Simulation summary

PET-OMat-S (machine-learned potential) predicts that HfZrCSb (P-6m2, #187) has a G_VRH of 67.54 GPa, a polycrystalline Young's modulus (Hill) of 174.1 GPa, an elastic constant C11 of 207.6 GPa, an elastic constant C12 of 103.8 GPa, an elastic constant C13 of 97.96 GPa and an elastic constant C33 of 222.3 GPa.